Calculated properties

Formula; Symmetry; Case; Method; Result
trigonal HfPtSSe3; P3m1; (0001) biaxial strain, ε = +1.5%; HSE06+D3; lowest q = 0 optical phonon frequency ν_opt (minus sign if imaginary) 19.77 cm^-1
trigonal Ti2Mo2Se5Te3; P3m1; -; r2SCAN+rVV10; lowest q = 0 optical phonon frequency ν_opt (minus sign if imaginary) 13.71 cm^-1
Cd2SiS4; I-42m; on the lattice of Hg2SiS4; r²SCAN; "lowest q = 0 optical phonon frequency ν_opt (minus sign if imaginary) 63.69 cm^-1; mean electronic dielectric constant ε_∞ 4.846; orientationally averaged refractive index in the long-wavelength limit 2.201; double refraction (n_e − n_o) 0.010"
LaY2Al9; R-3m; -; SevenNet-l3i5 (machine-learned potential); lowest q = 0 optical phonon frequency ν_opt (minus sign if imaginary) 59.49 cm^-1
monoclinic CaClI; C2/m; -; PBEsol+D3; lowest q = 0 optical phonon frequency ν_opt (minus sign if imaginary) 37.74 cm^-1
rhombohedral Na2MgHgF6; R3; ε_[1-100] = -0.5%, uniaxial; GGA-PBEsol; "lowest q = 0 optical phonon frequency ν_opt (minus sign if imaginary) 103.5 cm^-1; mean electronic dielectric constant ε_∞ 2.355; orientationally averaged refractive index in the long-wavelength limit 1.535"
tetragonal Nb7Au; P4/mmm; pressurized to 4 GPa; MACE-MPA-0 (machine-learned potential); lowest q = 0 optical phonon frequency ν_opt (minus sign if imaginary) 97.82 cm^-1
hexagonal Pt2Ge; P63/mmc; -; optPBE-vdW; lowest q = 0 optical phonon frequency ν_opt (minus sign if imaginary) -110.8 cm^-1